Calculated properties

According to DFT (r2SCAN), V_O + 1H defect complex in a-InGaZnO₄ (270 K/ps quench) (q = +1, H–Ga = 1.59 Å, H–In = 2.36 Å, nearest O at 2.55 Å from H) (remark: a learned potential made the glass; this method's wavenumbers just missed their lab check) has a highest hydrogen mode frequency, harmonic of 1792 cm⁻¹ and a Bader charge of H of -0.44 e. According to rev-vdW-DF2, the reaction MoOI* → MoI* + O* on Mo(321) (remark: this method missed its lab check) has a forward activation barrier from the adsorbed reactant of 0.65 eV. According to DFT (r2SCAN), F bound to the C vacancy in TaC (Fm3̄m) (F coordinated by 6 Ta and 12 C) has a Bader charge on F of -0.92 e and a V_Bader(F) of 10.0 Å³. According to LC-ωPBE-D3(BJ)/SMD//B3LYP-D4, the aqueous cleavage of the Si-N bond of Si(SiH3)(NH2)2-NHSiH3 (a cluster model of silicon-rich nitride) by HF with H3O⁺ (3 further explicit waters, etchant at 1 mol/L, its parts already together, associative path) (remark: this method missed its lab check; in ωB97M-V/SMD it lies below a neighboring minimum, so is no barrier from that side) has a relative Gibbs energy of TS1 (Si-F formation, 25 °C, separated reactants taken as zero) of -19.9 kJ mol⁻¹ and a relative Gibbs energy of the third transition state (hydrogen transfer, 25 °C, separated reactants = 0) of -70.9 kJ mol⁻¹.